With r2SCAN+rVV10, we obtain for Cs₃BiTe₃ (Pnma) a computed energy band gap of 1.40 eV.
Calculations on BaLa₂Nb₂WO₁₂ (C2/c) with hybrid DFT (HSE06) yield a computed energy band gap of 5.22 eV.